Computed values

DFT-r2SCAN predicts that RhTi₃Te₆ (R3̄) has a reflectance (λ = 450 nm) of 40 %, a reflectance (λ = 550 nm) of 42 %, a reflectance (λ = 633 nm) of 44 % and a reflectance (λ = 650 nm) of 44 %.
DFT-r2SCAN gives NiCu6Zn12 (R-3) a reflectance (λ = 450 nm) of 66 %, a reflectance (λ = 550 nm) of 71 %, a reflectance (λ = 633 nm) of 71 % and a reflectance (λ = 650 nm) of 70 %.
DFT-r2SCAN gives Nb2Pt9Al (P4/mmm) a reflectance (λ = 450 nm) of 62 %, a reflectance (λ = 550 nm) of 58 %, a reflectance (λ = 633 nm) of 57 % and a reflectance (λ = 650 nm) of 57 %.
DFT-r2SCAN gives YRhBN (P4/nmm) a reflectance (λ = 450 nm) of 32 %, a reflectance (λ = 550 nm) of 42 %, a reflectance (λ = 633 nm) of 42 % and a reflectance (λ = 650 nm) of 41 %.
DFT-r2SCAN gives PtGa (P6₃/mmc) a reflectance (λ = 450 nm) of 51 %, a reflectance (λ = 550 nm) of 52 %, a reflectance (λ = 633 nm) of 56 % and a reflectance (λ = 650 nm) of 55 %.
DFT-r2SCAN gives Y₄Pd₃Ga (Pmm2) a reflectance (λ = 450 nm) of 44 %, a reflectance (λ = 550 nm) of 54 %, a reflectance (λ = 633 nm) of 54 % and a reflectance (λ = 650 nm) of 55 %.
DFT-r2SCAN gives Ca₃LaPt₂ (Pmc2₁) a reflectance (λ = 450 nm) of 29 %, a reflectance (λ = 550 nm) of 57 %, a reflectance (λ = 633 nm) of 62 % and a reflectance (λ = 650 nm) of 63 %.
DFT-r2SCAN predicts that ordered Sr₀.₅Ca₀.₅Y (P4mm) has a reflectance (λ = 450 nm) of 54 %, a reflectance (λ = 550 nm) of 58 %, a reflectance (λ = 633 nm) of 62 % and a reflectance (λ = 650 nm) of 63 %.
r²SCAN+rVV10 predicts that RhIrBi6 (P-1) has a reflectance (λ = 450 nm) of 59 %, a reflectance (λ = 550 nm) of 61 %, a reflectance (λ = 633 nm) of 61 % and a reflectance (λ = 650 nm) of 61 %.
DFT-r2SCAN gives CaCu₂Zn₄ (I4/mmm) a reflectance (λ = 450 nm) of 53 %, a reflectance (λ = 550 nm) of 52 %, a reflectance (λ = 633 nm) of 53 % and a reflectance (λ = 650 nm) of 57 %.
DFT-r2SCAN predicts that Ti4As3 (I-43d) has a reflectance (λ = 450 nm) of 42 %, a reflectance (λ = 550 nm) of 42 %, a reflectance (λ = 633 nm) of 52 % and a reflectance (λ = 650 nm) of 54 %.
DFT-r2SCAN gives NdAuSn (P6₃mc) a reflectance (λ = 450 nm) of 48 %, a reflectance (λ = 550 nm) of 59 %, a reflectance (λ = 633 nm) of 60 % and a reflectance (λ = 650 nm) of 59 %.